Relaxed structures from a DFT study of a Si vacancy near the interface of pseudomorphic Ge on Si(001)

They can include metastable forms and reference structures, such as a clean host or a free molecule. Learned potentials proposed many of the starting structures, and made any amorphous part.

A periodic cell (Ge120Si119, charge -1, net moment 1 μB), relaxed in r2SCAN:
239
Lattice="12.174 0 0 0 12.174 0 0 0 33.8162" pbc="T T T"
Ge 7.903 0.614 0.705
Ge 11.556 1.832 0.706
Ge 3.034 3.048 0.704
Ge 6.685 4.265 0.702
Ge 10.335 5.484 0.701
Ge 1.816 6.699 0.705
Ge 5.467 7.915 0.704
Ge 9.119 9.134 0.705
Ge 0.599 10.351 0.708
Ge 4.252 11.569 0.707
Ge 12.169 0.006 2.175
Ge 3.647 1.223 2.174
Ge 7.299 2.441 2.172
Ge 10.95 3.659 2.172
Ge 2.43 4.874 2.174
Ge 6.083 6.09 2.173
Ge 9.734 7.309 2.173
Ge 1.213 8.525 2.175
Ge 4.865 9.742 2.173
Ge 8.517 10.962 2.173
Ge 1.824 0.611 3.636
Ge 5.476 1.829 3.634
Ge 9.128 3.045 3.634
Ge 0.605 4.263 3.635
Ge 4.259 5.479 3.635
Ge 7.912 6.695 3.636
Ge 11.563 7.913 3.636
Ge 3.042 9.132 3.636
Ge 6.694 10.348 3.635
Ge 10.346 11.566 3.636
Ge 6.09 0.002 5.098
Ge 9.743 1.22 5.1
Ge 1.221 2.438 5.101
Ge 4.873 3.654 5.1
Ge 8.527 4.87 5.102
Ge 0.003 6.088 5.102
Ge 3.655 7.305 5.101
Ge 7.307 8.522 5.099
Ge 10.959 9.74 5.1
Ge 2.437 10.959 5.101
Ge 7.919 0.607 6.562
Ge 11.572 1.825 6.564
Ge 3.05 3.044 6.565
Ge 6.702 4.259 6.564
Ge 10.356 5.473 6.568
Ge 1.832 6.694 6.566
Ge 5.483 7.91 6.563
Ge 9.136 9.126 6.563
Ge 0.614 10.345 6.565
Ge 4.267 11.566 6.562
Ge 0.012 -0.001 8.029
Ge 3.665 1.218 8.029
Ge 7.318 2.434 8.027
Ge 10.974 3.648 8.036
Ge 2.447 4.869 8.034
Ge 6.098 6.085 8.03
Ge 9.747 7.301 8.03
Ge 1.226 8.52 8.031
Ge 4.878 9.738 8.025
Ge 8.532 10.955 8.025
Ge 1.842 0.605 9.492
Ge 5.495 1.824 9.492
Ge 9.146 3.038 9.493
Ge 0.631 4.251 9.504
Ge 4.276 5.475 9.497
Ge 7.924 6.69 9.496
Ge 11.575 7.904 9.494
Ge 3.057 9.129 9.492
Ge 6.707 10.343 9.486
Ge 10.361 11.559 9.489
Ge 9.759 1.211 10.955
Ge 1.251 2.423 10.972
Ge 4.893 3.648 10.963
Ge 8.54 4.863 10.961
Ge 0.014 6.078 10.962
Ge 3.671 7.307 10.958
Ge 7.318 8.521 10.956
Ge 10.972 9.734 10.955
Ge 2.453 10.955 10.959
Ge 6.106 12.168 10.953
Ge 7.934 0.595 12.415
Ge 11.588 1.814 12.419
Ge 3.088 3.02 12.441
Ge 6.719 4.254 12.431
Ge 10.364 5.465 12.43
Ge 1.846 6.691 12.416
Ge 5.497 7.918 12.426
Ge 9.147 9.126 12.417
Ge 0.626 10.343 12.417
Ge 4.285 11.56 12.422
Ge 3.714 1.192 13.923
Ge 7.327 2.414 13.886
Ge 10.974 3.631 13.891
Ge 2.461 4.861 13.872
Ge 6.115 6.093 13.885
Ge 9.762 7.303 13.884
Ge 1.239 8.518 13.88
Ge 4.891 9.744 13.899
Ge 8.55 10.95 13.887
Ge 0.022 12.165 13.888
Ge 1.854 0.601 15.345
Ge 0.635 4.252 15.33
Ge 4.287 5.469 15.33
Ge 11.585 7.925 15.343
Ge 3.053 9.141 15.349
Ge 5.561 1.774 15.406
Ge 9.15 2.997 15.353
Ge 7.942 6.7 15.353
Ge 6.73 10.347 15.36
Ge 10.373 11.555 15.356
Ge 1.236 2.429 16.801
Ge 4.901 3.64 16.794
Ge 8.536 4.842 16.779
Ge 0.018 6.082 16.781
Ge 3.67 7.299 16.788
Ge 7.343 8.532 16.831
Ge 10.988 9.74 16.833
Ge 2.435 10.961 16.834
Ge 9.775 1.187 16.854
Ge 6.226 12.127 16.926
Si 11.615 1.79 18.233
Si 3.066 3.045 18.185
Si 6.728 4.219 18.197
Si 10.365 5.436 18.165
Si 1.834 6.71 18.188
Si 5.497 7.9 18.196
Si 4.296 11.561 18.209
Si 9.173 9.133 18.264
Si 0.583 10.433 18.278
Si 8.11 0.472 18.421
Si 3.666 1.223 19.542
Si 10.966 3.636 19.531
Si 2.437 4.875 19.532
Si 6.1 6.059 19.539
Si 9.748 7.24 19.509
Si 1.207 8.543 19.532
Si 7.359 2.397 19.568
Si 4.904 9.732 19.553
Si 12.016 0.016 19.708
Si 8.861 10.804 19.929
Si 1.797 0.636 20.854
Si 5.497 1.817 20.896
Si 9.165 3.029 20.928
Si 0.603 4.28 20.887
Si 4.259 5.477 20.894
Si 7.913 6.688 20.895
Si 11.524 7.938 20.868
Si 3.042 9.145 20.892
Si 6.748 10.325 20.921
Si 10.637 9.887 21.892
Si 9.833 1.095 22.076
Si 1.21 2.449 22.244
Si 4.869 3.648 22.247
Si 8.518 4.865 22.248
Si 12.143 6.112 22.235
Si 3.619 7.305 22.242
Si 2.381 10.985 22.216
Si 7.244 8.483 22.276
Si 6.092 12.16 22.252
Si 0.4 10.421 23.385
Si 7.98 0.619 23.52
Si 11.514 1.843 23.547
Si 9.098 9.146 23.543
Si 3.03 3.061 23.598
Si 6.69 4.259 23.604
Si 10.33 5.494 23.601
Si 1.783 6.718 23.59
Si 5.425 7.894 23.621
Si 4.225 11.572 23.583
Si 1.102 8.602 24.837
Si 12.126 0.014 24.893
Si 3.633 1.225 24.95
Si 7.312 2.413 24.924
Si 10.939 3.657 24.938
Si 9.719 7.334 24.93
Si 4.83 9.75 24.948
Si 8.497 10.968 24.917
Si 2.409 4.89 24.952
Si 6.061 6.078 24.968
Si 2.956 9.163 26.247
Si 1.786 0.606 26.277
Si 5.472 1.83 26.294
Si 9.114 3.051 26.3
Si 0.584 4.27 26.305
Si 4.231 5.484 26.32
Si 7.894 6.715 26.299
Si 11.538 7.939 26.287
Si 6.673 10.363 26.292
Si 10.322 11.574 26.285
Si 3.597 7.336 27.634
Si 6.067 0.008 27.664
Si 9.721 1.223 27.66
Si 1.192 2.434 27.653
Si 4.851 3.652 27.666
Si 8.504 4.882 27.658
Si 12.153 6.107 27.653
Si 7.279 8.54 27.66
Si 10.931 9.757 27.66
Si 2.4 10.969 27.654
Si 7.895 0.617 29.026
Si 11.545 1.832 29.025
Si 3.021 3.04 29.021
Si 6.677 4.272 29.023
Si 10.33 5.493 29.02
Si 1.8 6.708 29.023
Si 5.437 7.934 29.004
Si 9.108 9.143 29.025
Si 0.583 10.358 29.027
Si 4.235 11.571 29.018
Si 12.157 0.009 30.393
Si 3.633 1.22 30.389
Si 7.289 2.446 30.388
Si 10.941 3.664 30.384
Si 2.416 4.875 30.38
Si 6.057 6.104 30.374
Si 9.72 7.316 30.387
Si 1.197 8.532 30.391
Si 4.847 9.75 30.386
Si 8.504 10.967 30.392
Si 4.242 5.484 31.747
Si 7.889 6.707 31.744
Si 1.811 0.613 31.757
Si 5.463 1.832 31.751
Si 9.117 3.053 31.752
Si 0.594 4.268 31.751
Si 11.547 7.921 31.755
Si 3.026 9.137 31.755
Si 6.678 10.355 31.752
Si 10.332 11.573 31.757
Si 6.075 0.007 33.113
Si 9.728 1.227 33.114
Si 1.206 2.443 33.113
Si 4.857 3.659 33.11
Si 8.505 4.88 33.107
Si 12.162 6.094 33.113
Si 3.639 7.309 33.112
Si 7.29 8.529 33.112
Si 10.944 9.746 33.117
Si 2.423 10.962 33.117

A periodic cell (Ge120Si119, charge +1, net moment 1 μB), relaxed in r2SCAN:
239
Lattice="12.174 0 0 0 12.174 0 0 0 33.8162" pbc="T T T"
Ge 7.912 0.61 0.709
Ge 11.566 1.828 0.71
Ge 3.044 3.046 0.709
Ge 6.695 4.262 0.71
Ge 10.347 5.48 0.71
Ge 1.826 6.698 0.71
Ge 5.477 7.915 0.709
Ge 9.128 9.132 0.71
Ge 0.607 10.35 0.709
Ge 4.26 11.567 0.708
Ge 12.172 0.002 2.176
Ge 3.651 1.219 2.174
Ge 7.303 2.436 2.175
Ge 10.956 3.654 2.175
Ge 2.434 4.872 2.174
Ge 6.085 6.089 2.174
Ge 9.736 7.306 2.175
Ge 1.214 8.524 2.175
Ge 4.867 9.742 2.174
Ge 8.519 10.958 2.175
Ge 1.825 0.609 3.631
Ge 5.478 1.826 3.632
Ge 9.131 3.043 3.632
Ge 0.608 4.262 3.632
Ge 4.26 5.479 3.632
Ge 7.911 6.696 3.633
Ge 11.563 7.914 3.632
Ge 3.041 9.132 3.632
Ge 6.693 10.348 3.632
Ge 10.346 11.565 3.632
Ge 6.085 0 5.096
Ge 9.738 1.219 5.096
Ge 1.218 2.436 5.095
Ge 4.869 3.653 5.094
Ge 8.52 4.87 5.094
Ge 12.171 6.088 5.094
Ge 3.648 7.305 5.094
Ge 7.299 8.522 5.095
Ge 10.952 9.739 5.096
Ge 2.432 10.958 5.096
Ge 7.912 0.607 6.555
Ge 11.566 1.825 6.554
Ge 3.045 3.043 6.554
Ge 6.696 4.26 6.555
Ge 10.347 5.478 6.554
Ge 1.824 6.695 6.554
Ge 5.474 7.911 6.554
Ge 9.126 9.129 6.554
Ge 0.606 10.347 6.554
Ge 4.259 11.563 6.554
Ge 12.173 0 8.019
Ge 3.654 1.219 8.019
Ge 7.305 2.435 8.019
Ge 10.959 3.653 8.017
Ge 2.435 4.87 8.019
Ge 6.083 6.086 8.019
Ge 9.732 7.302 8.018
Ge 1.212 8.52 8.018
Ge 4.862 9.736 8.02
Ge 8.517 10.955 8.019
Ge 1.828 0.607 9.476
Ge 5.479 1.826 9.481
Ge 9.132 3.042 9.476
Ge 0.61 4.259 9.48
Ge 4.26 5.476 9.482
Ge 7.908 6.694 9.48
Ge 11.561 7.91 9.477
Ge 3.039 9.125 9.482
Ge 6.69 10.345 9.477
Ge 10.346 11.563 9.476
Ge 9.739 1.216 10.94
Ge 1.222 2.433 10.942
Ge 4.872 3.653 10.949
Ge 8.522 4.868 10.941
Ge 12.17 6.085 10.942
Ge 7.294 8.52 10.944
Ge 10.951 9.736 10.94
Ge 2.432 10.955 10.942
Ge 6.084 12.171 10.943
Ge 3.644 7.297 10.95
Ge 7.911 0.607 12.399
Ge 11.567 1.822 12.398
Ge 3.043 3.04 12.409
Ge 6.698 4.263 12.407
Ge 10.346 5.475 12.404
Ge 1.82 6.683 12.41
Ge 5.472 7.912 12.41
Ge 9.125 9.128 12.399
Ge 0.607 10.343 12.399
Ge 4.258 11.562 12.408
Ge 3.654 1.211 13.874
Ge 7.3 2.432 13.863
Ge 10.955 3.647 13.862
Ge 2.423 4.853 13.88
Ge 6.091 6.093 13.874
Ge 9.735 7.303 13.862
Ge 1.216 8.518 13.862
Ge 4.856 9.74 13.877
Ge 8.521 10.956 13.861
Ge 12.168 12.168 13.861
Ge 1.815 0.601 15.333
Ge 5.484 1.82 15.336
Ge 9.126 3.044 15.317
Ge 0.593 4.235 15.343
Ge 4.258 5.475 15.319
Ge 7.921 6.706 15.335
Ge 11.567 7.905 15.315
Ge 3.028 9.132 15.342
Ge 6.699 10.348 15.33
Ge 10.345 11.561 15.328
Ge 9.726 1.218 16.782
Ge 1.187 2.395 16.822
Ge 4.856 3.647 16.785
Ge 8.516 4.867 16.783
Ge 0 6.082 16.783
Ge 3.659 7.303 16.784
Ge 7.321 8.544 16.806
Ge 10.963 9.729 16.781
Ge 2.41 10.964 16.813
Ge 6.094 12.163 16.803
Si 7.941 0.591 18.228
Si 3.025 3.031 18.193
Si 6.685 4.258 18.184
Si 10.346 5.475 18.18
Si 1.833 6.691 18.182
Si 5.491 7.919 18.191
Si 9.161 9.171 18.23
Si 0.563 10.359 18.242
Si 4.256 11.563 18.201
Si 11.518 1.762 18.253
Si 3.6 1.2 19.544
Si 7.281 2.431 19.536
Si 10.939 3.646 19.538
Si 2.429 4.866 19.539
Si 6.091 6.087 19.538
Si 9.754 7.306 19.536
Si 1.239 8.517 19.535
Si 4.914 9.752 19.542
Si 8.674 11.014 19.616
Si 11.99 12.089 19.665
Si 1.738 0.576 20.903
Si 5.447 1.816 20.898
Si 9.114 3.037 20.897
Si 0.599 4.256 20.893
Si 4.261 5.478 20.894
Si 7.922 6.702 20.892
Si 11.581 7.923 20.895
Si 3.071 9.14 20.897
Si 6.779 10.378 20.894
Si 9.752 1.178 22.169
Si 7.319 8.533 22.247
Si 10.972 9.803 22.151
Si 6.094 0.002 22.25
Si 1.209 2.429 22.252
Si 4.865 3.652 22.252
Si 8.519 4.875 22.252
Si 0.005 6.086 22.252
Si 3.661 7.308 22.251
Si 2.439 10.957 22.255
Si 7.944 0.605 23.572
Si 11.544 1.806 23.574
Si 3.039 3.043 23.607
Si 6.696 4.261 23.606
Si 10.35 5.482 23.603
Si 1.83 6.701 23.605
Si 5.489 7.919 23.605
Si 9.165 9.172 23.554
Si 0.591 10.359 23.578
Si 4.267 11.568 23.608
Si 7.319 2.431 24.949
Si 10.95 3.643 24.949
Si 9.753 7.331 24.938
Si 8.532 10.963 24.948
Si 12.17 0.002 24.953
Si 3.654 1.219 24.965
Si 2.435 4.872 24.964
Si 6.091 6.091 24.963
Si 1.208 8.53 24.951
Si 4.873 9.742 24.965
Si 1.824 0.611 26.317
Si 5.488 1.826 26.314
Si 9.133 3.044 26.319
Si 0.605 4.257 26.313
Si 4.263 5.482 26.322
Si 7.924 6.711 26.307
Si 11.566 7.921 26.318
Si 3.04 9.138 26.315
Si 6.705 10.353 26.315
Si 10.35 11.569 26.319
Si 6.092 0.002 27.678
Si 9.742 1.22 27.682
Si 1.218 2.437 27.679
Si 4.876 3.654 27.677
Si 8.528 4.88 27.671
Si 12.171 6.088 27.674
Si 3.648 7.309 27.678
Si 7.308 8.527 27.678
Si 10.957 9.744 27.682
Si 2.433 10.96 27.68
Si 7.915 0.612 29.042
Si 11.567 1.829 29.043
Si 3.047 3.046 29.038
Si 6.701 4.268 29.036
Si 10.349 5.482 29.04
Si 1.824 6.697 29.037
Si 5.478 7.919 29.037
Si 9.132 9.134 29.043
Si 0.609 10.351 29.043
Si 4.263 11.568 29.038
Si 0.001 0.003 30.405
Si 3.654 1.22 30.4
Si 7.307 2.441 30.4
Si 10.958 3.656 30.402
Si 2.435 4.872 30.4
Si 6.086 6.092 30.399
Si 9.739 7.308 30.403
Si 1.215 8.523 30.401
Si 4.869 9.743 30.401
Si 8.522 10.96 30.404
Si 1.828 0.612 31.764
Si 5.48 1.831 31.762
Si 9.132 3.047 31.765
Si 0.61 4.264 31.764
Si 4.261 5.482 31.762
Si 7.912 6.699 31.764
Si 11.565 7.915 31.765
Si 3.043 9.132 31.762
Si 6.695 10.351 31.764
Si 10.348 11.568 31.766
Si 6.086 0.004 33.12
Si 9.739 1.22 33.123
Si 1.218 2.437 33.121
Si 4.869 3.655 33.12
Si 8.52 4.873 33.121
Si -0.001 6.089 33.122
Si 3.651 7.307 33.12
Si 7.302 8.525 33.121
Si 10.955 9.742 33.122
Si 2.433 10.958 33.12

A periodic cell (Ge120Si119, net moment 2 μB), relaxed in r2SCAN:
239
Lattice="12.174 0 0 0 12.174 0 0 0 33.8162" pbc="T T T"
Ge 7.912 0.608 0.713
Ge 11.565 1.826 0.714
Ge 3.043 3.044 0.714
Ge 6.695 4.261 0.714
Ge 10.347 5.479 0.714
Ge 1.825 6.696 0.714
Ge 5.477 7.913 0.714
Ge 9.129 9.131 0.713
Ge 0.608 10.349 0.713
Ge 4.26 11.565 0.713
Ge -0.001 0.001 2.179
Ge 3.652 1.218 2.178
Ge 7.305 2.435 2.178
Ge 10.957 3.653 2.178
Ge 2.434 4.87 2.178
Ge 6.087 6.087 2.178
Ge 9.738 7.305 2.178
Ge 1.216 8.523 2.178
Ge 4.868 9.74 2.178
Ge 8.521 10.957 2.178
Ge 1.826 0.61 3.636
Ge 5.479 1.826 3.636
Ge 9.131 3.043 3.636
Ge 0.609 4.262 3.636
Ge 4.261 5.479 3.636
Ge 7.913 6.696 3.637
Ge 11.564 7.914 3.636
Ge 3.042 9.132 3.636
Ge 6.695 10.348 3.635
Ge 10.347 11.566 3.637
Ge 6.088 0 5.097
Ge 9.74 1.218 5.098
Ge 1.219 2.436 5.097
Ge 4.871 3.653 5.097
Ge 8.523 4.87 5.097
Ge -0.001 6.088 5.097
Ge 3.651 7.305 5.096
Ge 7.303 8.522 5.097
Ge 10.956 9.74 5.098
Ge 2.435 10.958 5.098
Ge 7.913 0.609 6.557
Ge 11.567 1.827 6.557
Ge 3.046 3.045 6.557
Ge 6.697 4.261 6.557
Ge 10.349 5.479 6.558
Ge 1.826 6.697 6.557
Ge 5.477 7.913 6.556
Ge 9.129 9.131 6.557
Ge 0.609 10.349 6.558
Ge 4.261 11.566 6.557
Ge 0.002 0.002 8.02
Ge 3.656 1.22 8.019
Ge 7.306 2.436 8.019
Ge 10.961 3.654 8.019
Ge 2.436 4.871 8.018
Ge 6.087 6.088 8.017
Ge 9.737 7.304 8.018
Ge 1.217 8.523 8.019
Ge 4.867 9.739 8.018
Ge 8.522 10.957 8.019
Ge 1.83 0.611 9.478
Ge 5.48 1.828 9.482
Ge 9.133 3.044 9.477
Ge 0.613 4.261 9.48
Ge 4.262 5.479 9.479
Ge 7.911 6.697 9.48
Ge 11.565 7.914 9.477
Ge 3.044 9.131 9.481
Ge 6.694 10.347 9.477
Ge 10.349 11.566 9.478
Ge 6.088 0 10.94
Ge 9.742 1.219 10.939
Ge 1.226 2.435 10.942
Ge 4.873 3.658 10.943
Ge 8.523 4.87 10.937
Ge 0.001 6.089 10.937
Ge 3.653 7.303 10.942
Ge 7.3 8.523 10.941
Ge 10.956 9.739 10.939
Ge 2.437 10.959 10.94
Ge 7.914 0.611 12.398
Ge 11.57 1.826 12.398
Ge 3.049 3.043 12.408
Ge 6.696 4.271 12.403
Ge 10.349 5.48 12.395
Ge 1.829 6.689 12.401
Ge 5.478 7.915 12.407
Ge 9.128 9.133 12.398
Ge 0.611 10.348 12.398
Ge 4.263 11.566 12.405
Ge 3.664 1.216 13.872
Ge 7.301 2.44 13.853
Ge 10.962 3.657 13.852
Ge 2.432 4.864 13.87
Ge 6.095 6.098 13.874
Ge 9.738 7.304 13.853
Ge 1.225 8.519 13.853
Ge 4.865 9.742 13.871
Ge 8.525 10.961 13.859
Ge 0.001 12.172 13.859
Ge 1.826 0.603 15.326
Ge 5.493 1.824 15.336
Ge 9.126 3.06 15.299
Ge 0.603 4.247 15.329
Ge 4.263 5.48 15.322
Ge 7.924 6.717 15.335
Ge 11.573 7.9 15.3
Ge 3.036 9.133 15.332
Ge 6.702 10.356 15.328
Ge 10.35 11.567 15.324
Ge 9.726 1.24 16.758
Ge 1.197 2.41 16.798
Ge 4.861 3.649 16.786
Ge 8.52 4.874 16.778
Ge 0.004 6.085 16.778
Ge 3.665 7.311 16.787
Ge 7.332 8.555 16.807
Ge 10.973 9.72 16.758
Ge 2.424 10.962 16.803
Ge 6.108 12.169 16.808
Si 7.961 0.596 18.221
Si 11.528 1.782 18.212
Si 3.024 3.031 18.19
Si 6.691 4.261 18.183
Si 10.349 5.479 18.181
Si 1.833 6.7 18.184
Si 5.501 7.929 18.192
Si 9.177 9.185 18.224
Si 0.572 10.362 18.212
Si 4.264 11.566 18.2
Si 3.564 1.188 19.547
Si 7.277 2.427 19.533
Si 10.935 3.641 19.531
Si 2.426 4.867 19.537
Si 6.097 6.092 19.538
Si 9.762 7.316 19.532
Si 1.246 8.534 19.534
Si 4.96 9.771 19.55
Si 8.817 11.065 19.614
Si 11.896 12.075 19.589
Si 1.663 0.551 20.878
Si 5.43 1.809 20.89
Si 9.11 3.027 20.899
Si 0.592 4.251 20.891
Si 4.261 5.479 20.891
Si 7.929 6.707 20.892
Si 11.586 7.93 20.9
Si 3.092 9.149 20.891
Si 6.861 10.408 20.882
Si 6.099 0.001 22.245
Si 9.728 1.183 22.208
Si 1.19 2.414 22.242
Si 4.859 3.647 22.247
Si 8.519 4.871 22.248
Si 0.001 6.085 22.248
Si 3.659 7.309 22.248
Si 7.327 8.541 22.245
Si 10.951 9.765 22.213
Si 2.417 10.956 22.243
Si 7.924 0.613 23.597
Si 11.534 1.807 23.586
Si 3.028 3.033 23.596
Si 6.692 4.258 23.603
Si 10.346 5.478 23.606
Si 1.826 6.698 23.604
Si 5.489 7.923 23.597
Si 9.153 9.143 23.595
Si 0.589 10.345 23.593
Si 4.257 11.565 23.591
Si 3.652 1.215 24.959
Si 7.306 2.436 24.965
Si 10.948 3.643 24.958
Si 2.429 4.865 24.959
Si 6.088 6.091 24.959
Si 9.742 7.308 24.963
Si 1.209 8.522 24.962
Si 4.865 9.742 24.959
Si 8.523 10.959 24.959
Si 12.167 12.171 24.957
Si 1.822 0.607 26.317
Si 5.476 1.827 26.322
Si 9.128 3.044 26.327
Si 0.603 4.257 26.319
Si 4.259 5.478 26.317
Si 7.913 6.696 26.322
Si 11.564 7.912 26.327
Si 3.04 9.13 26.321
Si 6.694 10.35 26.318
Si 10.345 11.565 26.324
Si 6.085 0 27.683
Si 9.738 1.217 27.686
Si 1.216 2.433 27.681
Si 4.868 3.654 27.682
Si 8.52 4.871 27.686
Si 12.172 6.084 27.684
Si 3.649 7.303 27.681
Si 7.301 8.523 27.681
Si 10.954 9.74 27.686
Si 2.432 10.956 27.682
Si 7.911 0.609 29.045
Si 11.565 1.826 29.045
Si 3.042 3.044 29.043
Si 6.694 4.261 29.045
Si 10.346 5.478 29.047
Si 1.824 6.694 29.044
Si 5.476 7.912 29.043
Si 9.127 9.13 29.045
Si 0.607 10.348 29.045
Si 4.259 11.565 29.043
Si -0.001 0 30.407
Si 3.651 1.218 30.405
Si 7.303 2.435 30.407
Si 10.956 3.652 30.407
Si 2.433 4.87 30.407
Si 6.085 6.087 30.406
Si 9.737 7.305 30.407
Si 1.216 8.521 30.405
Si 4.867 9.739 30.405
Si 8.519 10.956 30.407
Si 1.826 0.609 31.768
Si 5.477 1.826 31.768
Si 9.13 3.043 31.768
Si 0.608 4.261 31.769
Si 4.26 5.478 31.769
Si 7.911 6.695 31.769
Si 11.564 7.914 31.768
Si 3.042 9.13 31.768
Si 6.693 10.347 31.768
Si 10.346 11.565 31.768
Si 6.086 0 33.125
Si 9.738 1.217 33.126
Si 1.217 2.435 33.126
Si 4.869 3.652 33.126
Si 8.521 4.87 33.126
Si 12.173 6.088 33.126
Si 3.651 7.305 33.125
Si 7.303 8.522 33.125
Si 10.955 9.74 33.125
Si 2.434 10.957 33.125
